TM predicts that a neutral Al-on-Au antisite (5-fold site) in La2IrAu3Al4 in P-4m2 (30-atom cell, from the pure elements) (remark: doubtful: it includes the strain energy of another functional's geometry) has an energy of formation of 0.76 eV.
N12 predicts that neutral antisite phosphorus on the selenium sublattice (P_Se) in CuGePSe in R3m, no. 160 (28-atom supercell, referenced to the pure elements) (remark: doubtful: it includes the strain energy of another functional's geometry) has an energy of formation of 0.69 eV.
r²SCAN+rVV10 gives a neutral Lu vacancy in LuAlO3 in Imma (40-atom cell, from the pure elements) an energy of formation of 13.53 eV.
PBEsol gives a neutral Ge vacancy (next to 2 Si and 2 Sn) in SnGe2Si7 in Imm2 (50-atom cell, from the pure elements) an energy of formation of 1.56 eV.
r²SCAN+rVV10 gives neutral antisite aluminum on the titanium sublattice (Al_Ti) (site 1 of 2) in aluminum titanium carbide Al4Ti3C6 in R-3m, no. 166 (52-atom supercell, referenced to the pure elements) an energy of formation of 3.35 eV.
SevenNet-0 (machine-learned potential) gives a neutral silicon monovacancy (V_Si) in scandium cobalt silicide Sc2CoSi2 in P4/mbm, no. 127 (30-atom supercell, referenced to the pure elements) an energy of formation of 2.59 eV.
r2SCAN predicts that neutral antisite phosphorus on the gallium sublattice (P_Ga) (4-fold site) in Al4Ga2N3P3 in Cm, no. 8 (24-atom supercell, referenced to the pure elements) has an energy of formation of 2.35 eV.
PBEsol gives a neutral Y vacancy (11-fold site) in Y6NiSb2 in P-62m (27-atom cell, from the pure elements) an energy of formation of 2.03 eV.
r2SCAN predicts that neutral antisite niobium on the chromium sublattice (Nb_Cr) in intermetallic Nb2Cr3Al in R-3m, no. 166 (24-atom supercell, referenced to the pure elements) has an energy of formation of 0.42 eV.
HSE06 gives a neutral indium monovacancy (V_In) (site 3 of 5) in ordered BaIn3.5Al0.5 in P-4m2, no. 115 (30-atom supercell, referenced to the pure elements) (remark: doubtful: it includes the strain energy of another functional's geometry) an energy of formation of 0.70 eV.
vdW-DF2 predicts that a neutral Li interstitial in tetragonal PdO in P42/mmc (32-atom cell, O-rich) (remark: doubtful: it includes the strain energy of another functional's geometry) has an energy of formation of -0.21 eV.
r²SCAN+SOC predicts that a neutral As vacancy in Ga2AlBAs4 in P-42m (64-atom cell, from the pure elements) (remark: doubtful: it includes the strain energy of another functional's geometry) has an energy of formation of 2.97 eV.